Simulation summary

orthorhombic KHg2 (space group Imma), relaxed using the r2SCAN functional, a the shortest axis and c the longest | HSE | ballistic-limit conductance per cross-sectional area, current crossing the (001) plane 0.370 ×10¹⁵ S/m² | ballistic-limit conductance per cross-sectional area, current crossing the (100) plane 0.421 ×10¹⁵ S/m² | ballistic-limit conductance per cross-sectional area, current crossing the (010) plane 0.461 ×10¹⁵ S/m² | ballistic-limit conductance per cross-sectional area, current crossing the (110) plane 0.430 ×10¹⁵ S/m² | ballistic-limit conductance per cross-sectional area, current crossing the (101) plane 0.404 ×10¹⁵ S/m² | ballistic-limit conductance per cross-sectional area, current crossing the (011) plane 0.403 ×10¹⁵ S/m²
formation of Co(C2H5)I(CO)3 from Co(CO)3 and CH3CH2I by gas-phase oxidative addition | ωB97X-D3(BJ) (remark: the path may end in a higher isomer of the product) | separation in the product of the carbon and iodine atoms whose bond was cleaved 4.49 Å | Mayer bond order of the broken C-I bond in the product 0.04 | length of the newly formed Co–C bond in the product 2.01 Å | Mayer's bond order for the new cobalt-carbon bond in the reaction product 0.92 | length of the newly formed Co–I bond in the product 2.54 Å | Mayer's bond order for the new cobalt-iodine bond in the reaction product 0.89